Relaxed structures from a DFT study of Al(EtCp)Cl2 adsorbed on Al-terminated NiAl(100)

They can include metastable forms and reference structures, such as a clean host or a free molecule. Learned potentials proposed many of the starting structures, and made any amorphous part.

A slab (Al73C7Cl2H9Ni54), relaxed in rev-vdW-DF2 with the first 72 atoms held:
145
Lattice="12.2214 0 0 0 12.2214 0 0 0 27.5" pbc="T T F"
Al 2.037 0 6
Al 6.111 0 6
Al 10.184 0 6
Al 0 2.037 6
Al 4.074 2.037 6
Al 8.148 2.037 6
Al 2.037 4.074 6
Al 6.111 4.074 6
Al 10.184 4.074 6
Al 0 6.111 6
Al 4.074 6.111 6
Al 8.148 6.111 6
Al 2.037 8.148 6
Al 6.111 8.148 6
Al 10.184 8.148 6
Al 0 10.184 6
Al 4.074 10.184 6
Al 8.148 10.184 6
Ni 0 0 7.44
Ni 4.074 0 7.44
Ni 8.148 0 7.44
Ni 2.037 2.037 7.44
Ni 6.111 2.037 7.44
Ni 10.184 2.037 7.44
Ni 0 4.074 7.44
Ni 4.074 4.074 7.44
Ni 8.148 4.074 7.44
Ni 2.037 6.111 7.44
Ni 6.111 6.111 7.44
Ni 10.184 6.111 7.44
Ni 0 8.148 7.44
Ni 4.074 8.148 7.44
Ni 8.148 8.148 7.44
Ni 2.037 10.184 7.44
Ni 6.111 10.184 7.44
Ni 10.184 10.184 7.44
Al 2.037 0 8.881
Al 6.111 0 8.881
Al 10.184 0 8.881
Al 0 2.037 8.881
Al 4.074 2.037 8.881
Al 8.148 2.037 8.881
Al 2.037 4.074 8.881
Al 6.111 4.074 8.881
Al 10.184 4.074 8.881
Al 0 6.111 8.881
Al 4.074 6.111 8.881
Al 8.148 6.111 8.881
Al 2.037 8.148 8.881
Al 6.111 8.148 8.881
Al 10.184 8.148 8.881
Al 0 10.184 8.881
Al 4.074 10.184 8.881
Al 8.148 10.184 8.881
Ni 0 0 10.321
Ni 4.074 0 10.321
Ni 8.148 0 10.321
Ni 2.037 2.037 10.321
Ni 6.111 2.037 10.321
Ni 10.184 2.037 10.321
Ni 0 4.074 10.321
Ni 4.074 4.074 10.321
Ni 8.148 4.074 10.321
Ni 2.037 6.111 10.321
Ni 6.111 6.111 10.321
Ni 10.184 6.111 10.321
Ni 0 8.148 10.321
Ni 4.074 8.148 10.321
Ni 8.148 8.148 10.321
Ni 2.037 10.184 10.321
Ni 6.111 10.184 10.321
Ni 10.184 10.184 10.321
Al 4.079 6.11 11.732
Al 6.109 8.146 11.734
Al 6.119 0.001 11.781
Al 10.164 0.059 11.839
Al 4.065 2.029 11.759
Al 12.164 2.058 11.839
Al 2.01 4.056 11.768
Al 6.139 4.065 11.763
Al 8.16 6.084 11.766
Al 12.22 6.101 11.781
Al 2.039 8.144 11.76
Al 10.19 8.157 11.758
Al 0.004 10.183 11.761
Al 4.077 10.18 11.752
Al 8.162 10.213 11.77
Al 2.038 12.216 11.762
Al 8.184 2.051 11.85
Al 10.173 4.04 11.852
Ni 4.081 4.094 13.147
Ni 8.124 8.146 13.143
Ni 0.013 12.209 13.148
Ni 2.02 1.984 13.226
Ni 6.052 2.051 13.249
Ni 2.09 6.091 13.187
Ni 6.104 6.118 13.161
Ni 4.104 8.111 13.21
Ni 0.001 8.182 13.237
Ni 6.124 10.134 13.208
Ni 2.033 10.185 13.225
Ni 10.236 10.206 13.227
Ni 4.036 12.212 13.241
Ni 10.178 6.176 13.263
Ni 8.156 0.016 13.354
Ni 8.146 4.081 13.395
Ni 12.211 4.063 13.361
Ni 10.089 2.134 13.898
Al 4.075 10.136 14.545
Al 4.044 2.061 14.608
Al 2.087 4.065 14.585
Al 6.034 4.141 14.6
Al 4.086 6.102 14.615
Al 0.085 6.183 14.584
Al 8.082 6.192 14.601
Al 2.077 8.13 14.578
Al 6.12 8.129 14.615
Al 10.153 8.187 14.607
Al 8.155 10.141 14.589
Al 6.039 12.153 14.579
Al 7.899 2.021 14.727
Al 10.206 4.324 14.73
Al 0.057 10.153 14.711
Al 2.058 12.17 14.719
Al 0.124 1.973 14.751
Al 10.242 12.097 14.757
Al 10.06 2.162 16.514
C 0.073 11.064 16.527
C 1.194 12.158 16.575
C 0.408 1.285 16.675
C 10.941 11.817 16.686
H 3.646 10.639 17.017
Cl 7.829 1.935 17.088
Cl 10.283 4.394 17.09
H 0.986 2.047 17.225
H 10.195 11.23 17.245
H 0.216 10.338 17.348
C 11.291 0.936 17.358
H 2.827 0.641 17.803
H 2.294 9.818 17.83
C 2.128 12.006 17.787
C 2.933 10.713 17.865
H 11.375 0.857 18.457
H 1.514 12.094 18.707
H 3.535 10.669 18.786

A slab (Al73C7Cl2H9Ni54), relaxed in rev-vdW-DF2 with the first 72 atoms held:
145
Lattice="12.2214 0 0 0 12.2214 0 0 0 27.5" pbc="T T F"
Al 2.037 0 6
Al 6.111 0 6
Al 10.184 0 6
Al 0 2.037 6
Al 4.074 2.037 6
Al 8.148 2.037 6
Al 2.037 4.074 6
Al 6.111 4.074 6
Al 10.184 4.074 6
Al 0 6.111 6
Al 4.074 6.111 6
Al 8.148 6.111 6
Al 2.037 8.148 6
Al 6.111 8.148 6
Al 10.184 8.148 6
Al 0 10.184 6
Al 4.074 10.184 6
Al 8.148 10.184 6
Ni 0 0 7.44
Ni 4.074 0 7.44
Ni 8.148 0 7.44
Ni 2.037 2.037 7.44
Ni 6.111 2.037 7.44
Ni 10.184 2.037 7.44
Ni 0 4.074 7.44
Ni 4.074 4.074 7.44
Ni 8.148 4.074 7.44
Ni 2.037 6.111 7.44
Ni 6.111 6.111 7.44
Ni 10.184 6.111 7.44
Ni 0 8.148 7.44
Ni 4.074 8.148 7.44
Ni 8.148 8.148 7.44
Ni 2.037 10.184 7.44
Ni 6.111 10.184 7.44
Ni 10.184 10.184 7.44
Al 2.037 0 8.881
Al 6.111 0 8.881
Al 10.184 0 8.881
Al 0 2.037 8.881
Al 4.074 2.037 8.881
Al 8.148 2.037 8.881
Al 2.037 4.074 8.881
Al 6.111 4.074 8.881
Al 10.184 4.074 8.881
Al 0 6.111 8.881
Al 4.074 6.111 8.881
Al 8.148 6.111 8.881
Al 2.037 8.148 8.881
Al 6.111 8.148 8.881
Al 10.184 8.148 8.881
Al 0 10.184 8.881
Al 4.074 10.184 8.881
Al 8.148 10.184 8.881
Ni 0 0 10.321
Ni 4.074 0 10.321
Ni 8.148 0 10.321
Ni 2.037 2.037 10.321
Ni 6.111 2.037 10.321
Ni 10.184 2.037 10.321
Ni 0 4.074 10.321
Ni 4.074 4.074 10.321
Ni 8.148 4.074 10.321
Ni 2.037 6.111 10.321
Ni 6.111 6.111 10.321
Ni 10.184 6.111 10.321
Ni 0 8.148 10.321
Ni 4.074 8.148 10.321
Ni 8.148 8.148 10.321
Ni 2.037 10.184 10.321
Ni 6.111 10.184 10.321
Ni 10.184 10.184 10.321
Al 8.154 6.104 11.746
Al 6.1 0 11.78
Al 10.185 0.006 11.781
Al 4.081 2.037 11.769
Al 8.144 2.033 11.775
Al 12.212 2.046 11.768
Al 2.041 4.079 11.786
Al 6.104 4.052 11.761
Al 10.185 4.065 11.779
Al 0.018 6.118 11.764
Al 4.056 6.105 11.77
Al 2.035 8.143 11.784
Al 6.114 8.149 11.776
Al 10.198 8.17 11.77
Al 4.077 10.191 11.76
Al 8.144 10.188 11.762
Al 12.217 10.182 11.774
Al 2.036 12.218 11.751
Ni 0 0.018 13.235
Ni 2.034 2.01 13.156
Ni 8.137 4.07 13.25
Ni 6.119 6.082 13.191
Ni 10.216 6.135 13.16
Ni 8.155 8.143 13.192
Ni 4.121 8.175 13.234
Ni 2.044 10.21 13.185
Ni 4.064 12.213 13.243
Ni 8.129 12.204 13.184
Ni 6.072 2.042 13.322
Ni 10.215 2.055 13.303
Ni 4.106 4.064 13.307
Ni 12.199 4.091 13.285
Ni 2.003 6.098 13.282
Ni 12.199 8.144 13.333
Ni 6.075 10.16 13.294
Ni 10.194 10.191 13.292
Al 2.027 0.005 14.627
Al 10.165 0.007 14.633
Al 0.05 2.046 14.627
Al 4.011 2.009 14.622
Al 8.146 1.995 14.58
Al 2.043 4.027 14.624
Al 6.143 4.093 14.636
Al 4.054 6.146 14.567
Al 8.209 6.127 14.568
Al 2.067 8.183 14.585
Al 0.034 10.216 14.606
Al 4.036 10.188 14.636
Al 8.126 10.189 14.579
Al 6.112 12.21 14.633
Al 10.142 4.095 14.659
Al 12.203 6.104 14.656
Al 6.134 8.108 14.704
Al 10.145 8.162 14.67
C 10.008 4.975 16.5
C 8.994 6.199 16.575
C 9.901 7.467 16.626
C 11.33 5.614 16.845
Al 6.758 6.783 16.822
Cl 6.122 4.507 16.968
H 0.219 8.726 17.039
C 11.214 6.98 17.063
H 9.741 4.205 17.243
H 12.173 5.021 17.21
H 9.502 8.295 17.232
H 1.839 6.754 17.311
H 8.55 6.078 17.594
C 0.001 7.87 17.714
C 1.3 7.206 18.16
H 1.973 7.944 18.619
H 11.713 8.333 18.58
H 1.112 6.414 18.899
Cl 6.67 7.411 18.874

A slab (Al73C7Cl2H9Ni54), relaxed in rev-vdW-DF2 with the first 72 atoms held:
145
Lattice="12.2214 0 0 0 12.2214 0 0 0 27.5" pbc="T T F"
Al 2.037 0 6
Al 6.111 0 6
Al 10.184 0 6
Al 0 2.037 6
Al 4.074 2.037 6
Al 8.148 2.037 6
Al 2.037 4.074 6
Al 6.111 4.074 6
Al 10.184 4.074 6
Al 0 6.111 6
Al 4.074 6.111 6
Al 8.148 6.111 6
Al 2.037 8.148 6
Al 6.111 8.148 6
Al 10.184 8.148 6
Al 0 10.184 6
Al 4.074 10.184 6
Al 8.148 10.184 6
Ni 0 0 7.44
Ni 4.074 0 7.44
Ni 8.148 0 7.44
Ni 2.037 2.037 7.44
Ni 6.111 2.037 7.44
Ni 10.184 2.037 7.44
Ni 0 4.074 7.44
Ni 4.074 4.074 7.44
Ni 8.148 4.074 7.44
Ni 2.037 6.111 7.44
Ni 6.111 6.111 7.44
Ni 10.184 6.111 7.44
Ni 0 8.148 7.44
Ni 4.074 8.148 7.44
Ni 8.148 8.148 7.44
Ni 2.037 10.184 7.44
Ni 6.111 10.184 7.44
Ni 10.184 10.184 7.44
Al 2.037 0 8.881
Al 6.111 0 8.881
Al 10.184 0 8.881
Al 0 2.037 8.881
Al 4.074 2.037 8.881
Al 8.148 2.037 8.881
Al 2.037 4.074 8.881
Al 6.111 4.074 8.881
Al 10.184 4.074 8.881
Al 0 6.111 8.881
Al 4.074 6.111 8.881
Al 8.148 6.111 8.881
Al 2.037 8.148 8.881
Al 6.111 8.148 8.881
Al 10.184 8.148 8.881
Al 0 10.184 8.881
Al 4.074 10.184 8.881
Al 8.148 10.184 8.881
Ni 0 0 10.321
Ni 4.074 0 10.321
Ni 8.148 0 10.321
Ni 2.037 2.037 10.321
Ni 6.111 2.037 10.321
Ni 10.184 2.037 10.321
Ni 0 4.074 10.321
Ni 4.074 4.074 10.321
Ni 8.148 4.074 10.321
Ni 2.037 6.111 10.321
Ni 6.111 6.111 10.321
Ni 10.184 6.111 10.321
Ni 0 8.148 10.321
Ni 4.074 8.148 10.321
Ni 8.148 8.148 10.321
Ni 2.037 10.184 10.321
Ni 6.111 10.184 10.321
Ni 10.184 10.184 10.321
Al 2.034 0.006 11.746
Al 4.074 2.036 11.749
Al 10.184 0.018 11.786
Al 8.148 2.034 11.791
Al 12.209 2.047 11.779
Al 2.026 4.073 11.766
Al 6.115 4.071 11.781
Al 10.182 4.058 11.781
Al 0.007 6.107 11.77
Al 4.069 6.106 11.781
Al 8.133 6.108 11.777
Al 2.049 8.145 11.773
Al 6.11 8.143 11.768
Al 10.184 8.162 11.773
Al 4.089 10.183 11.757
Al 8.15 10.185 11.804
Al 12.218 10.19 11.763
Al 6.116 12.212 11.768
Ni 10.184 6.117 13.123
Ni 0.026 0.02 13.242
Ni 4.063 0.015 13.202
Ni 2.052 2.01 13.21
Ni 6.071 1.997 13.239
Ni 4.062 4.029 13.231
Ni 0.007 8.125 13.214
Ni 8.152 8.129 13.242
Ni 2.064 10.224 13.177
Ni 10.18 2.075 13.333
Ni 8.182 4.103 13.259
Ni 12.178 4.108 13.271
Ni 2 6.102 13.273
Ni 6.12 6.127 13.294
Ni 4.094 8.164 13.275
Ni 6.117 10.16 13.26
Ni 10.186 10.182 13.254
Ni 8.134 12.209 13.274
Al 2.045 -0.001 14.623
Al 4.061 2.019 14.626
Al 8.105 2.049 14.611
Al 0.024 2.057 14.607
Al 2.017 4.042 14.568
Al 6.119 4.061 14.592
Al 4.045 6.078 14.579
Al 2.039 8.184 14.601
Al 6.11 8.156 14.643
Al 0.036 10.176 14.566
Al 4.059 10.223 14.586
Al 6.096 12.185 14.621
Al 10.198 12.216 14.609
Al 8.172 6.125 14.702
Al 12.205 6.129 14.726
Al 10.212 8.154 14.664
Al 10.179 4.122 14.768
Al 8.167 10.182 14.754
C 10.115 5.164 16.535
C 8.793 6 16.637
C 11.289 6.203 16.56
C 10.562 7.581 16.586
Cl 5.863 8.097 16.94
H 1.463 4.617 17.052
H 11.183 8.349 17.083
Al 8.08 8.976 17.12
H 8.016 5.468 17.212
C 9.21 7.332 17.273
H 10.203 4.475 17.396
C 12.205 6.045 17.784
H 0.712 6.877 17.793
H 0.073 3.853 17.854
C 0.743 4.727 17.889
H 9.359 7.184 18.369
H 11.587 6.172 18.696
H 1.326 4.67 18.82
Cl 8.024 10.288 18.817

A slab (Al73C7Cl2H9Ni54), relaxed in rev-vdW-DF2 with the first 72 atoms held:
145
Lattice="12.2214 0 0 0 12.2214 0 0 0 27.5" pbc="T T F"
Al 2.037 0 6
Al 6.111 0 6
Al 10.184 0 6
Al 0 2.037 6
Al 4.074 2.037 6
Al 8.148 2.037 6
Al 2.037 4.074 6
Al 6.111 4.074 6
Al 10.184 4.074 6
Al 0 6.111 6
Al 4.074 6.111 6
Al 8.148 6.111 6
Al 2.037 8.148 6
Al 6.111 8.148 6
Al 10.184 8.148 6
Al 0 10.184 6
Al 4.074 10.184 6
Al 8.148 10.184 6
Ni 0 0 7.44
Ni 4.074 0 7.44
Ni 8.148 0 7.44
Ni 2.037 2.037 7.44
Ni 6.111 2.037 7.44
Ni 10.184 2.037 7.44
Ni 0 4.074 7.44
Ni 4.074 4.074 7.44
Ni 8.148 4.074 7.44
Ni 2.037 6.111 7.44
Ni 6.111 6.111 7.44
Ni 10.184 6.111 7.44
Ni 0 8.148 7.44
Ni 4.074 8.148 7.44
Ni 8.148 8.148 7.44
Ni 2.037 10.184 7.44
Ni 6.111 10.184 7.44
Ni 10.184 10.184 7.44
Al 2.037 0 8.881
Al 6.111 0 8.881
Al 10.184 0 8.881
Al 0 2.037 8.881
Al 4.074 2.037 8.881
Al 8.148 2.037 8.881
Al 2.037 4.074 8.881
Al 6.111 4.074 8.881
Al 10.184 4.074 8.881
Al 0 6.111 8.881
Al 4.074 6.111 8.881
Al 8.148 6.111 8.881
Al 2.037 8.148 8.881
Al 6.111 8.148 8.881
Al 10.184 8.148 8.881
Al 0 10.184 8.881
Al 4.074 10.184 8.881
Al 8.148 10.184 8.881
Ni 0 0 10.321
Ni 4.074 0 10.321
Ni 8.148 0 10.321
Ni 2.037 2.037 10.321
Ni 6.111 2.037 10.321
Ni 10.184 2.037 10.321
Ni 0 4.074 10.321
Ni 4.074 4.074 10.321
Ni 8.148 4.074 10.321
Ni 2.037 6.111 10.321
Ni 6.111 6.111 10.321
Ni 10.184 6.111 10.321
Ni 0 8.148 10.321
Ni 4.074 8.148 10.321
Ni 8.148 8.148 10.321
Ni 2.037 10.184 10.321
Ni 6.111 10.184 10.321
Ni 10.184 10.184 10.321
Al 10.19 -0.001 11.731
Al 0.005 2.034 11.732
Al 4.081 2.043 11.759
Al 8.153 2.035 11.758
Al 2.049 4.101 11.767
Al 6.111 4.073 11.764
Al 10.183 4.072 11.758
Al 0.009 6.114 11.782
Al 8.147 6.106 11.761
Al 4.048 6.167 11.847
Al 10.175 8.141 11.76
Al 6.052 8.168 11.837
Al 4.061 10.145 11.847
Al 0.028 10.175 11.765
Al 8.122 10.172 11.769
Al 2.049 12.196 11.766
Al 6.114 12.212 11.779
Al 2.072 8.159 11.853
Ni 6.116 6.103 13.148
Ni 10.189 10.209 13.148
Ni 4.074 0.039 13.245
Ni 12.22 0.012 13.162
Ni 2.018 2.034 13.165
Ni 10.217 2.007 13.189
Ni 6.134 2.064 13.232
Ni 12.218 4.027 13.19
Ni 4.114 4.085 13.241
Ni 8.142 4.076 13.221
Ni 10.15 6.097 13.238
Ni 8.124 8.099 13.223
Ni 8.206 12.216 13.201
Ni 12.161 8.158 13.259
Ni 2.042 6.136 13.37
Ni 2.037 10.186 13.395
Ni 6.095 10.177 13.351
Ni 3.973 8.216 13.906
Al 10.205 -0.001 14.61
Al 1.98 0.073 14.602
Al 6.195 0.07 14.585
Al 0.001 2.025 14.612
Al 4.063 2.049 14.587
Al 8.205 2.036 14.591
Al 2.027 4.035 14.561
Al 10.185 4.019 14.592
Al 12.141 6.033 14.59
Al 10.147 8.177 14.601
Al 8.193 10.178 14.583
Al 12.143 10.255 14.597
Al 6.162 4.037 14.702
Al 8.181 6.059 14.703
Al 1.782 8.136 14.739
Al 4.097 10.415 14.727
Al 4.146 5.967 14.781
Al 6.235 8.088 14.755
C 6.188 4.939 16.526
C 7.277 6.05 16.519
Al 3.955 8.251 16.513
C 6.503 7.389 16.685
C 4.821 5.649 16.751
H 3.68 3.84 17.034
Cl 1.711 8.085 17.095
Cl 4.205 10.483 17.085
H 7.081 8.14 17.247
H 6.396 4.205 17.325
H 7.995 5.899 17.345
C 5.175 7.019 17.372
C 3.812 4.814 17.548
H 2.817 5.301 17.527
H 5.278 6.972 18.472
C 4.181 4.532 19.011
H 5.171 4.061 19.099
H 3.446 3.851 19.463
H 4.194 5.453 19.611
